HSE gives vanadium aluminum carbide MAX phase a density of states within about 0.4 eV of the Fermi energy of 0.404 states/eV per atom.
HISS predicts that Y4Rh (I-42d) (remark: doubtful) has a density of states within about 0.4 eV of the Fermi energy of 0.726 states/eV per atom, an electron spin polarization in an energy window around E_F of 9.91 % and a maximum local spin moment of 0.077 μB.
r²SCAN predicts that a neutral N vacancy (next to 1 Ta and 5 Zr) in Zr3TaN2 (Cmcm) (24-atom cell) has a density of states within about 0.4 eV of the Fermi energy of 0.479 states/eV per atom.
GGA-PBEsol predicts that MnNbRh6 (P4/mmm) has a density of states within about 0.4 eV of the Fermi energy of 0.933 states/eV per atom, an electron spin polarization in an energy window around E_F of 23.97 % and a maximum local spin moment of 3.172 μB.
LDA predicts that CoSe (R3m) has a density of states within about 0.4 eV of the Fermi energy of 0.924 states/eV per atom.
rMS-RPBEl gives V substituting for Mo in Mo2GaC MAX phase (P63/mmc) (1 in 16) a density of states within about 0.4 eV of the Fermi energy of 0.577 states/eV per atom.
AM05 predicts that B20 nickel monosilicide (P2_13) has a density of states within about 0.4 eV of the Fermi energy of 0.355 states/eV per atom.
r²SCAN gives YCu2Zn3 (P6/mmm) a density of states within about 0.4 eV of the Fermi energy of 0.437 states/eV per atom.
TM predicts that the La_i^{×} defect in La2Pd6Sn (P-3) (supercell of 27 atoms) (remark: doubtful: the average over energy may be far from the value at the Fermi level itself, and can even change the other way) has a density of states within about 0.4 eV of the Fermi energy of 0.510 states/eV per atom.
GGA-PBEsol gives the K_Sr defect in Ge3Pd6Sr2 (P31m) (substituted fraction x = 1/6) a density of states within about 0.4 eV of the Fermi energy of 0.483 states/eV per atom.
r²SCAN gives B2Ir2LaN (I4/mmm) a density of states within about 0.4 eV of the Fermi energy of 0.172 states/eV per atom.
r²SCAN predicts that the B_C defect (next to 4 Si) in C2GeSi2Sn (Pmm2) (substituted fraction x = 1/8) has a density of states within about 0.4 eV of the Fermi energy of 0.140 states/eV per atom.
LDA predicts that Co4PdPt3 (P4/mmm) has a density of states within about 0.4 eV of the Fermi energy of 1.287 states/eV per atom, an electron spin polarization in an energy window around E_F of -59.58 % and a maximum local spin moment of 1.826 μB.
HSE gives W substituting for Ta (site 2 of 2) in TaSi2C3 (Cm) (1 in 6) a density of states within about 0.4 eV of the Fermi energy of 0.175 states/eV per atom.
LDA gives H4NpY (P4/mmm) a density of states within about 0.4 eV of the Fermi energy of 1.008 states/eV per atom, an electron spin polarization in an energy window around E_F of 72.13 %, a Hill shear modulus of 42.24 GPa, a Hill-averaged Young's modulus of 109.8 GPa, a maximum local spin moment of 2.923 μB and an E_mix (ref. NpH2 and YH2, both Fm-3m) of 7.466 meV atom⁻¹.
r²SCAN+D3(BJ)-ATM predicts that the v_Ti^{×} defect (next to 4 Mo, 4 Pt and 6 Ti) in Mo2PtTi3 (P4/mmm) (supercell of 24 atoms) has a density of states within about 0.4 eV of the Fermi energy of 1.005 states/eV per atom.
GGA-PBEsol gives the Pd_Nb defect in A15 Nb3Si (substituted fraction x = 1/24) a density of states within about 0.4 eV of the Fermi energy of 0.873 states/eV per atom.
HISS gives the v_La^{×} defect in LaNi4Zn2 (I4/mmm) (supercell of 28 atoms) a density of states within about 0.4 eV of the Fermi energy of 0.381 states/eV per atom.
r²SCAN gives the Sn_In defect (9-fold site) in AgIn5 (I4/mcm) (substituted fraction x = 1/20) a density of states within about 0.4 eV of the Fermi energy of 0.409 states/eV per atom.
r²SCAN predicts that CaIr2Zr2 (Fmmm) has a density of states within about 0.4 eV of the Fermi energy of 0.634 states/eV per atom.
mBEEF gives the Ca_K defect in a sheet of Cl4KOOs (substituted fraction x = 1/4) a density of states within about 0.4 eV of the Fermi energy of 0.479 states/eV per atom, an electron spin polarization in an energy window around E_F of -29.00 % and a maximum local spin moment of 0.273 μB.
r²SCAN gives Ca substituting for Ru in RuO2 (P42/mnm) (1 in 8) a density of states within about 0.4 eV of the Fermi energy of 0.564 states/eV per atom.
optB86b-vdW predicts that a neutral Sr vacancy (14-fold site) in Sr5Ga2Sb (Fmmm) (32-atom cell) has a density of states within about 0.4 eV of the Fermi energy of 0.836 states/eV per atom.
r²SCAN+rVV10 gives Fe substituting for Ni (site 2 of 2) in Ni2AgCuIn8 (P422) (1 in 4) a density of states within about 0.4 eV of the Fermi energy of 0.419 states/eV per atom, an electron spin polarization in an energy window around E_F of -7.44 %, a net magnetic moment of the simulation cell (spin only) of 3.147 μB and a maximum local spin moment of 2.832 μB.